- chalcopyrite CdSiP₂: DFT-r2SCAN enthalpy of formation -0.29 eV per atom [experimental value: formation enthalpy = -108.8 kJ/mol, or -0.2819 eV/atom]
- SrOBr (C2/m, No. 12): rSCAN (remark: doubtful: it includes the strain energy of another functional's geometry) enthalpy of formation -2.26 eV per atom
- Zr₂Cu₂GeSiAs₂ (P4̄m2, No. 115): DFT (LDA) (remark: doubtful: it includes the strain energy of another functional's geometry) enthalpy of formation -0.66 eV per atom
- Ba₂NI (R3̄m, No. 166): DFT-r2SCAN enthalpy of formation -1.35 eV per atom
- NaAg₂BiBr₄Cl₂ (P1, No. 1): TM (remark: doubtful: it includes the strain energy of another functional's geometry) enthalpy of formation -0.91 eV per atom
- In5P3Sb2 (Imm2): DFT-PBEsol enthalpy of formation -0.13 eV per atom
- Ti₂ZrN₃ (I4/mmm, No. 139): DFT (LDA) enthalpy of formation -2.13 eV per atom
- Cd3SeSTe (C2221): BEEF-vdW enthalpy of formation -0.57 eV per atom